a-SiO$_2$ with an OH site density of 4.1 sites/nm², reaction O-H* + MoO2Cl2 → O-MoO2Cl* + HCl at a full inhibitor layer of (dimethylamino)trimethylsilane (bound by SiMe3(NMe2) + H* → SiC3H9* + C2H7N; 2.8 per nm²), in-plane cell area 1.45 nm², pressure of the gas 10 Pa
functional: transition-state theory on optB88-vdW//r²SCAN+rVV10
remark: not checked against measurements; one patch of a glass that a learned potential made; the slab has a lower form; with estimated vibrations
log10(net TOF / s⁻¹) at 250 °C, without competing reactions: -7.8
log10(net TOF / s⁻¹) at 400 °C, without competing reactions: -6.3
log10(net TOF / s⁻¹) at 550 °C, without competing reactions: -5.3

bare W(110), reaction [C2H6N]* + Hf(OtBu)4 → OtBu* + [C2H6N]Hf(OtBu)3 (Hf(OtBu)4 = tetrakis(tert-butoxo)hafnium) at a full inhibitor layer of bis(dimethylamino)dimethylsilane (bound by SiMe2(NMe2)2 → SiC4H12N* + C2H6N*; 1.3 per nm²), 1.48 nm² cell, gas at 10 Pa
functional: transition-state theory on rev-vdW-DF2//r²SCAN+rVV10
remark: not checked against measurements; from a constrained structure, not a true saddle; the final products' energy is unknown; with estimated vibrations
log10(net TOF / s⁻¹) at 150 °C, without competing reactions: -50.7
log10(net TOF / s⁻¹) at 250 °C, without competing reactions: -42.4
log10(net TOF / s⁻¹) at 350 °C, without competing reactions: -36.8

pristine Ru(0001), reaction Ti(NMe2)4 → C8H23N4Ti* + H* (by C-H scission; Ti(NMe2)4 = tetrakis(dimethylamido)titanium) at a full inhibitor layer of (dimethylamino)trimethylsilane (bound by SiMe3(NMe2) → SiC5H14N* + ½ H2; 1.9 per nm²), in-plane cell area 1.57 nm², pressure of the gas 10 Pa
functional: transition-state theory on rev-vdW-DF2//r²SCAN+rVV10
remark: not checked against measurements; assumes that the H is carried off; the inhibitors move aside, over an unknown barrier; with estimated vibrations
log10(net TOF / s⁻¹) at 150 °C, without competing reactions: -16.2
log10(net TOF / s⁻¹) at 250 °C, without competing reactions: -14.5
log10(net TOF / s⁻¹) at 350 °C, without competing reactions: -13.2

pristine Cu(111), reaction [CHO2]* + HfCp(NMe2)3 → NMe2* + [CHO2]Hf(C5H5)(NMe2)2* (HfCp(NMe2)3 = (cyclopentadienyl)tris(dimethylamido)hafnium) at a full inhibitor layer of HCOOH (bound by HCOOH → CHO2* + ½ H2; 6.7 per nm²), less one molecule per cell,, in-plane cell area 1.48 nm², pressure of the gas 10 Pa
functional: transition-state theory on rev-vdW-DF2//r²SCAN+rVV10
remark: not checked against measurements; an unconfirmed saddle; the product can fall back, so it assumes a further step that takes 1 s; with estimated vibrations
log10(net TOF / s⁻¹) at 150 °C, without competing reactions: -1.1
log10(net TOF / s⁻¹) at 250 °C, without competing reactions: -3.9
log10(net TOF / s⁻¹) at 350 °C, without competing reactions: -5.7

amorphous Si$_3$N$_4$ with 4.3 NH$_2$ and 4.3 NH per 100 Å² of surface, reaction N-H* + Ru(EtCp)2 → N-Ru(EtCp)* + EtCpH (Ru(EtCp)2 = bis(ethylcyclopentadienyl)ruthenium) at a full inhibitor layer of dichlorodimethylsilane (bound by SiMe2Cl2 + H* → SiC2H6Cl* + HCl; 2.6 per nm²), in-plane cell area 1.16 nm², pressure of the gas 10 Pa
functional: transition-state theory on optB88-vdW//r²SCAN+rVV10
remark: not checked against measurements; a higher saddle may lie on the way; an unconfirmed saddle; its edge-sharing tetrahedra may be unusually reactive; one patch of a glass that a learned potential made; the separated products may be too high; the slab has a lower form; with estimated vibrations
log10(net TOF / s⁻¹) at 150 °C, without competing reactions: -36.6
log10(net TOF / s⁻¹) at 250 °C, without competing reactions: -29.9
log10(net TOF / s⁻¹) at 350 °C, without competing reactions: -25.3

amorphous Al2O3 with 7.2 OH per nm², reaction imidazole → N2C3H3* + H* (by N-H scission), 1.11 nm² cell, gas at 10 Pa
functional: transition-state theory on ωB97M-V//r²SCAN+rVV10
remark: r2SCAN+rVV10 missed its lab check on sticking probabilities; one patch of a glass that a learned potential made; the product can fall back, so it assumes a further step that takes 1 s; the product is barely a minimum; the slab has a lower form; with estimated vibrations
log10(net TOF / s⁻¹) at 150 °C, without competing reactions: -21.1
log10(net TOF / s⁻¹) at 250 °C, without competing reactions: -17.4
log10(net TOF / s⁻¹) at 350 °C, without competing reactions: -15.9
log10(net TOF / s⁻¹) at 450 °C, without competing reactions: -15.6

a-HfO$_2$ with an OH site density of 6.7 sites/nm², reaction [C2H3O2]* + HfCp2Me2 → Me* + [C2H3O2]Hf(C5H5)2Me* (HfCp2Me2 = bis(cyclopentadienyl)dimethylhafnium) at a full inhibitor layer of acetic acid (bound by AcOH + OH* → C2H3O2* + H2O; 6.7 per nm²), in-plane cell area 1.19 nm², pressure of the gas 10 Pa
functional: transition-state theory on rev-vdW-DF2//r²SCAN+rVV10
remark: not checked against measurements; from a constrained structure, not a true saddle; one patch of a glass that a learned potential made; the product can fall back, so it assumes a further step that takes 1 s; with estimated vibrations
log10(net TOF / s⁻¹) at 150 °C, without competing reactions: -28.6
log10(net TOF / s⁻¹) at 250 °C, without competing reactions: -26.1
log10(net TOF / s⁻¹) at 350 °C, without competing reactions: -24.5

Si(110), with one H on each top Si atom, reaction BuSH → SBu* + H* (by S-H scission, opening one of the surface's Si-Si bonds; BuSH = butanethiol), 1.25 nm² cell, gas at 10 Pa
functional: transition-state theory on optB88-vdW//r²SCAN+rVV10
remark: r2SCAN+rVV10 missed its lab check on sticking probabilities; the product can fall back, so it assumes a further step that takes 1 s
log10(net TOF / s⁻¹) at 150 °C, without competing reactions: -14.7
log10(net TOF / s⁻¹) at 250 °C, without competing reactions: -12.1
log10(net TOF / s⁻¹) at 350 °C, without competing reactions: -10.5
log10(net TOF / s⁻¹) at 450 °C, without competing reactions: -10.6